Relaxed structures from a DFT study of the reaction SiH2Cl2* → SiH2Cl* + Cl* on Si-terminated TaSi2(10-12) precovered with 7.9 CH3 per nm²

They can include metastable forms and reference structures, such as a clean host or a free molecule. Learned potentials proposed many of the starting structures, and made any amorphous part.

A slab (C12H36Si60Ta27), relaxed in rev-vdW-DF2 with the first 45 atoms held:
135
Lattice="14.3049 0 0 -4.6427 10.6756 0 0 0 27.5" pbc="T T F"
Si 10.787 1.638 6
Si 6.519 2.264 6.038
Si -0.298 5.197 6
Si 9.74 5.822 6.038
Si 2.923 8.755 6
Si -1.344 9.381 6.038
Si 13.721 0.529 6.488
Si 2.636 4.087 6.488
Si 5.857 7.646 6.488
Ta 8.317 0.564 6.88
Si 4.068 1.101 6.86
Ta 11.538 4.123 6.88
Si 7.289 4.66 6.86
Ta 0.454 7.681 6.88
Si 10.509 8.218 6.86
Ta 0.257 3.004 7.31
Ta 3.478 6.563 7.31
Ta 6.698 10.121 7.31
Ta 1.67 0.107 7.74
Ta 4.891 3.665 7.74
Ta 8.112 7.224 7.74
Si 9.069 3.049 7.759
Si -2.015 6.607 7.759
Si 1.205 10.166 7.759
Si 12.182 1.921 8.132
Si 1.098 5.48 8.132
Si 4.319 9.038 8.132
Si 6.761 2.045 8.581
Si 2.493 2.671 8.62
Si 9.981 5.604 8.581
Si 5.714 6.229 8.62
Si -1.103 9.162 8.581
Si 8.935 9.788 8.62
Si 9.695 0.936 9.069
Si -1.389 4.494 9.069
Si 1.831 8.053 9.069
Si 0.042 1.508 9.442
Si 3.263 5.067 9.442
Si 6.483 8.625 9.442
Ta 4.291 0.971 9.461
Ta 7.512 4.53 9.461
Ta 10.733 8.088 9.461
Ta 10.536 3.411 9.891
Ta -0.548 6.97 9.891
Ta 2.672 10.528 9.891
Ta 11.942 0.512 10.296
Si 5.049 3.439 10.301
Ta 0.863 4.053 10.318
Si 8.27 7.022 10.303
Ta 4.082 7.615 10.317
Si -2.799 10.574 10.336
Si 8.187 2.308 10.656
Si 11.373 5.884 10.662
Si 0.325 9.443 10.677
Si 4.907 10.212 11.144
Si 2.718 2.444 11.158
Si 5.917 6.019 11.235
Si 1.718 6.655 11.18
Si 12.802 3.069 11.327
Si 9.151 9.619 11.295
Si 8.885 4.99 11.634
Si 5.68 1.373 11.763
Si -2.255 8.543 11.804
Ta 0.345 1.406 12.027
Ta 3.516 4.907 12.019
Ta 6.724 8.546 11.966
Si 10.332 1.959 12.1
Si -0.847 5.505 12.086
Si 2.514 9.027 12.242
Ta 6.607 3.802 12.298
Ta 3.376 0.23 12.417
Ta 9.755 7.337 12.369
Ta 0.051 7.988 12.733
Ta 7.974 0.946 12.806
Ta 11.066 4.488 12.784
Si 11.947 0.351 12.937
Si 4.447 7.64 12.897
Si 7.428 6.207 13.22
Si 1.219 5.56 13.253
Si 4.226 2.707 13.365
Si -3.61 9.981 13.442
Si 1.674 3.162 13.581
Si 8.865 3.302 13.648
Si -2.265 6.778 13.64
Si 1.076 10.273 13.715
Si 5.123 9.849 13.751
H 3.883 5.284 14.136
H -1.409 4.131 14.197
Si 13.366 1.656 14.32
C 4.271 6.331 14.291
H 9.341 7.742 14.372
H 3.289 0.346 14.65
H 11.356 3.165 14.606
C 9.603 8.835 14.575
H 5.29 6.17 14.685
H 8.607 9.28 14.715
C 12.457 3.288 14.775
C 0.958 6.657 14.844
H 0.38 7.637 14.802
C -2.244 10.363 14.822
H 8.022 1.116 14.963
C 8.61 2.083 15.14
H 3.636 6.751 15.081
H 5.876 2.411 15.244
C 4.825 2.727 15.206
H 1.889 6.933 15.35
H -1.867 9.464 15.32
H 1.791 0.283 15.522
C 1.701 3.351 15.517
H 0.35 6.053 15.532
H 10.115 8.74 15.544
H 9.537 1.765 15.636
H 4.771 3.746 15.616
C -2.254 6.765 15.58
C 5.398 9.493 15.623
C 1.265 10.129 15.632
H 12.541 3.566 15.839
H 2.427 4.119 15.823
H 6.127 8.678 15.751
H 2.09 9.424 15.824
H 4.238 2.058 15.853
H 7.971 2.626 15.856
H 0.712 3.651 15.896
H -1.737 5.856 15.918
H 11.014 6.699 15.94
H 1.979 2.405 16.007
H 6.159 0.405 16.12
C 13.54 0.971 16.1
H -1.762 7.625 16.057
H 4.453 9.204 16.11
H 0.353 9.733 16.107
H 5.782 10.385 16.141
H 14.038 0.004 16.221
H 12.526 0.881 16.526
H -0.226 1.711 16.711
